Simulation summary

In₄AlGaP₄As₂ (space group P2), Si substitutional on As, 1 in 4 by revPBE (remark: doubtful: it includes the strain energy of another functional's geometry) → substitution energy 1.4 eV
Cd₂ZnTe₃ (space group Cm), In substitutional on Zn, 1 in 5 by r²SCAN+rVV10 → substitution energy 1.1 eV
ZrTa₂C₃ (space group P3̄m1), Mn substitutional on Zr, 1 in 4 by GGA-PBEsol → substitution energy 3.7 eV
ordered Si₀.₅Sn₀.₅ (space group P3m1), Pb substitutional on Sn (next to 4 Sn), 1 in 12 by GGA-PBE → substitution energy 0.5 eV
zinc-blende AlAs (space group F-43m), Si substituting for As, 1 in 27 by r²SCAN → substitution energy 2.6 eV
CdHg₂Te₃ (space group C2), Cu substitutional on Hg, 1 in 8 by GGA-PBEsol (remark: doubtful: it includes the strain energy of another functional's geometry) → substitution energy 0.7 eV
In₂PO₅ (space group P1̄), As substitutional on O (site 1 of 5), 1 in 20 by MACE-MPA-0 (machine-learned potential) → substitution energy 5.8 eV
AuAg₄In₃ (space group P6̄m2), Cd substitutional on In (next to 12 In), 1 in 12 by r²SCAN+SOC (remark: doubtful: it includes the strain energy of another functional's geometry) → substitution energy 0.0 eV